First-principles data

r2SCAN+SOC gives the (10-10) surface of Zr6CN2 (space group P-31m) (14.7 Å film) (remark: doubtful: it includes the strain energy of another functional's geometry) a surface energy γ of 1.99 J/m^2.
r2SCAN gives Sc_Pt^{0} in Sc5PtPd2 intermetallic (space group #69) (supercell size: 32 atoms, reference: pure elements) an E_form of 3.69 eV.